DFT results

DFT-HSE06 gives a near-interface N vacancy with incorporated F in the Si₃N₄/Si(001) stack (0.1 Å into the Si from interface 1) (remark: one site in one model; not checked against measurements) a fluorine binding energy (positive when bound, relative to the free atom) for a charge-conserving reaction at q = +1 of 5.42 eV, a fluorine binding energy (positive when bound, relative to the free atom) for a charge-conserving reaction at q = 0 of 5.68 eV, a binding energy E_b with respect to a free F atom (E_F at the Si VBM, E_b > 0 if bound) of 5.46 eV, a F binding energy with respect to the isolated atom, Fermi energy at the centre of the Si band gap (positive if binding is favourable) of 5.68 eV and a BE relative to gas-phase atomic F (E_C − E_F = 0 in Si, positive = favorable binding) of 5.36 eV. r²SCAN-D4//ωB97X-D3(BJ) predicts that gaseous Ir(C4H6)⁻ (singlet, anion of: (butadiene)iridium) has a S–T gap E_triplet − E_singlet (without ZPVE) of 0.24 eV. r²SCAN-D4/SMD//B3LYP-D4 with no outer waters and a literature proton hydration energy gives [In(HO₂)(H₂O)₅]2+ = [In(HO₂)(OH)(H₂O)₄]+ + H+ (aqueous) (ligand, in any protonation state: peroxide) (remark: the same calculation in ωB97M-V/SMD missed its lab check; the method's mean absolute error on like measurements is 4.0 log units) a pKa (25 °C) of 0.6. transition-state theory on rev-vdW-DF2//r²SCAN+rVV10 predicts that MoO2Cl2 adsorbed on a full inhibitor layer of butanal (bound by butanal → C4H7O* + ½ H2; 5.6 per nm²) on clean TiN(100) (1.78 nm² cell, gas at 10 Pa) (remark: not checked against measurements; it binds more strongly between the inhibitors; its electronic state is in doubt; rates may be too high at low temperature; with estimated vibrations) has a log10(θ) at adsorption-desorption equilibrium for the intact molecule, 400 °C, reactions ignored of -9.5. HSE06 on r²SCAN geometries gives an O atom (bonded to 2 In and 1 Ga; 3.38 Å from the defect) at an O vacancy holding two H (charge 0; as two H on metals; the missing O was bonded to 3 In and 1 Ga; nearest metals Ga at 1.9 Å, In at 2.3 Å, In at 2.4 Å, In at 2.8 Å and In at 3.6 Å) in underdense amorphous InGaZnO₄ of density 5.53 g/cm³ (remark: such values missed their lab check; a learned potential made the glass; includes a lasting rearrangement of the glass) a NQCC C_Q for ¹⁷O of 5.27 MHz. rev-vdW-DF2 gives SiMe3(OMe) adsorbed on Ir(111), with a quarter layer of O in fcc hollows (2×2) (coverage 0.98 per nm², intact) (remark: not checked against measurements; a bond of the surface opens) an adsorption energy, defined as E(adsorbate/surface) − E(surface) − E(free adsorbate) of -0.66 eV. transition-state theory on r²SCAN+rVV10 gives tricarbonyl(2,3-dimethylbutadiene)ruthenium adsorbed on a full inhibitor layer of 3-hexyne (bound by hexyne → C6H9* + ½ H2; 3.2 per nm²) on Ru(0001) (clean surface) (1.57 nm² cell, gas at 10 Pa) (remark: not checked against measurements; with estimated vibrations) a log10(θ) at adsorption-desorption equilibrium for the intact molecule, 250 °C, reactions ignored of -10.6. PW6B95-D3(BJ)//ωB97X-D3(BJ) predicts that the abstraction reaction HfI₄ + CH₃ → HfI₃ + CH₃I in the gas phase (remark: the same calculation in ωB97M-V missed its lab check on transition metals' reaction enthalpies; strong spin-orbit coupling is left out) has a ΔH_rxn at 298 K of 116.3 kJ/mol. HSE06 on r²SCAN geometries gives an O atom (bonded to 1 In, 1 Ga and 1 Zn; 3.43 Å from the defect) at interstitial H (charge -1; as a hydroxyl; nearest metals Zn at 2.6 Å, In at 2.7 Å, In at 2.8 Å, In at 3.0 Å and Ga at 3.2 Å) in amorphous In-Ga-Zn oxide (In:Ga:Zn = 2:2:1) (remark: such values missed their lab check; a learned potential made the glass; metals trap two of the electrons, and in HSE06 such forms are almost never as stable as charge +1; includes a lasting rearrangement of the glass) a NQCC C_Q for ¹⁷O of 5.04 MHz. r²SCAN+rVV10 predicts that one Xe atom in hydrogenated amorphous silicon carbide (SiC:H) with 42% H (modelled as Si40C44H60) (at one cell's lowest site, centred 2.51 Å from the nearest atom of the undisturbed glass, closest contact Xe to H 2.63 Å) (remark: not checked against measurements; the glass is a bond-switching model) has an E_sol (vs. free gas, < 0 if bound) of 0.10 eV and a zero-point vibrational energy (ZPVE) correction to the solution energy of 0.01 eV. transition-state theory on RPBE//r²SCAN+rVV10 predicts that the reaction NH3(g) → NH2* + H* (dissociative adsorption) at the two atoms of one dimer (bare Ge and bare Ge) on 2×1-reconstructed clean Ge(001) (2.56 nm² cell) (remark: r2SCAN+rVV10 missed its lab check on barriers) has a common logarithm of the barrier-crossing frequency per free site, in s⁻¹, from the gas at 1 Torr and 300 °C of -4.1, a common logarithm of the barrier-crossing frequency per free site, in s⁻¹, from the gas at 1 Torr and 400 °C of -3.2, a common logarithm of the barrier-crossing frequency per free site, in s⁻¹, from the gas at 1 Torr and 500 °C of -2.5, a log10 of the surface reaction rate constant in s⁻¹, starting from the adsorbed state, at 300 °C of 1.3, a log10 of the surface reaction rate constant in s⁻¹, starting from the adsorbed state, at 400 °C of 2.9 and a log10 of the surface reaction rate constant in s⁻¹, starting from the adsorbed state, at 500 °C of 4.0. r²SCAN ΔSCF on r²SCAN+rVV10 geometries gives a surface Mo atom (bonded to 2 O and 10 Mo, and to F of the adsorbate; 1.1 Å below the adsorbate-free surface's top heavy atom) beside adsorbed atomic F on 0.5 ML O(3-fold hollow)/Mo(110)-(2×1) (coverage 0.89 per nm²) (remark: its lab check passed, but had no case like this) a binding energy of the Mo 3d5/2 photoemission line (zero at the Fermi level, calibrated using one measured line) of 228.40 eV, a ΔBE(Mo 3d5/2) vs. the substrate peak of 0.51 eV, an initial-state part of BE(Mo 3d5/2) − BE(substrate Mo 3d5/2) of 0.63 eV and a screening component of the substrate-referenced molybdenum 3d5/2 binding-energy shift of -0.12 eV. PBEsol on r²SCAN+rVV10 geometries predicts that a free-standing (110) film of 4 cation layers cut from non-polar orthorhombic (Pbcn) ZrO2 (indexed on a 5.0 × 5.6 × 5.2 Å cell, bare) (remark: not checked against measurements; the Pbcn crystal isn't quite a minimum; it may have no barrier to the lower form; only metastable) has a γ_surf (mean of both faces) of 1.32 J m⁻², a ΔE vs. bulk monoclinic (P21/c) of 563.5 meV per cation and an abs. face-to-face vacuum-level offset of 0.00 eV. rev-vdW-DF2 on r²SCAN+rVV10 geometries gives the reaction Ti-O + H2O → Ti-OH + H-O of one molecule with one Ti-O bond in SrTiO₃ in the amorphous state (at one 1.8 Å bond picked for a low transition state, with the attacked Ti bonded to 5 O, and the leaving O to 1 Ti and 3 Sr at angles of 100°, 100° and 106° to the bond) (remark: barely checked against measurements; a learned potential made the glass; other bonds change too; probably about 0.2 eV too low, to judge by coupled cluster on molecules; the search is unsure in glasses with a metal; the attacked bond doesn't fully break; a higher saddle may lie on the way) a transition-state energy relative to the gas-phase molecule and pristine glass of -0.36 eV. HSE06-D3(BJ)//r²SCAN+rVV10 predicts that the reaction N-H* + GeH4 → N-GeH3* + H2 on amorphous Si₂N₂O (1.7 NH₂/nm², 3.4 OH/nm², 3.4 NH/nm²) (1.18 nm² cell) (remark: r2SCAN+rVV10 missed its lab check on barriers; its edge-sharing tetrahedra may be unusually reactive; one patch of a glass that a learned potential made; the slab has a lower form) has an activation energy E_a referenced to the adsorbed state of 1.84 eV and a ΔE_TS (vs. separated reactants) of 1.49 eV. DFT-PBEsol gives GaN (wurtzite), Sc content 58.3% of cation sites (stress-free, one quasi-random Sc28Ga20N48 cell, single domain) (remark: not checked against measurements) an e33 of 4.34 C/m², an e31 of -0.83 C/m², an e15 of -0.10 C/m² and an effective e31 of a clamped film of -5.91 C/m². r²SCAN + Boltzmann transport with electron-phonon scattering gives ScNi (Pm-3m) (remark: this method missed its lab check on Hall coefficients for a constant mean free path) an initial slope dρ_H/dB of the ordinary Hall resistivity at 295 K (negative if electron-like) of -0.199 ×10⁻¹⁰ m³/C and a 295 K carrier Hall mobility (phonon scattering only) of 2.4 cm² V⁻¹ s⁻¹. PBEsol ΔSCF on r²SCAN geometries gives Ge_Si–Fᵢ in diamond cubic elemental silicon (Fd3̄m) (charge -1, atom: Ge with 4 Si at 2.40 to 2.48 Å, part of the defect) (remark: such values missed their lab check; one k-point can split like atoms by about 0.3 eV) a Ge 2p core-level shift with respect to Ge_Si in the 0 charge state of -0.56 eV. RPBE predicts that CaNi₂Ge₂ (I4/mmm) (remark: not checked against measurements) has a total EPC strength λ of 0.443, a transport e-ph coupling strength in the a direction, λ_tr,a of 0.519, a c-axis transport electron–phonon coupling constant of 0.423 and a logarithmically averaged phonon energy ħω_log of 11.7 meV. B2GP-PLYP-D3(BJ)//ωB97X-D3(BJ) predicts that the gas-phase ion-pair formation e⁻ + VO(OiPr)3 → V(OiPr)3⁺ + O⁻ + e⁻ (remark: not checked against measurements) has an E_th (thermochemical, 0 K) of 11.57 eV. optB88-vdW//r²SCAN+rVV10 predicts that MoCl5 adsorbed on a full inhibitor layer of pyrrole (bound by pyrrole + OH* → C4H4N* + H2O; 2.7 per nm²), less one molecule per cell, on amorphous Al₂O₃ with 7.2 OH per 100 Å² of surface (1.11 nm² cell) (remark: not checked against measurements; one patch of a glass that a learned potential made; the slab has a lower form) has an adsorption energy for molecular (undissociated) adsorption, negative if favourable of -1.77 eV. ωB97M-V/SMD//B3LYP-D4 gives the H₂O + Ge(OH)₃(SGeH₃) reaction yielding Ge(OH)₄ + SH(GeH₃) in water (undissociated molecules at 1 mol/L in pure water, no explicit solvent) (remark: checked against only a few measurements) a ΔG_rxn at 25 °C of 1.9 kJ/mol and a reaction electronic energy of 25.1 kJ/mol. PBEsol on rescaled r²SCAN geometries gives an unsupported 0.99-nm-thick nanosheet with (0001) faces, made of tungsten monocarbide (P6̄m2) (7 atomic layers, both faces W-terminated, 300 K, current along [1-100]) (remark: not checked against measurements) a ballistic electrical conductance per unit transverse length of 6.63 G₀/nm, a Sharvin conductance per unit area of 0.519 ×10¹⁵ S/m², a bulk-normalized ballistic conductance per area of 1.71 and a σ/σ_bulk (same constant τ) of 1.73. harmonic transition-state theory on RPBE//rev-vdW-DF2 predicts that CH₃CH(CH₃)NCCHNC(CH)CH₃(a) → CH₃CH(CH₃)NCCHNC(C)CH₃(a) + H(a) on CoAl(110)-Al/Co has a log10 of the site-normalized backward rate constant in s⁻¹ at unit coverages, 300 °C of 5.3.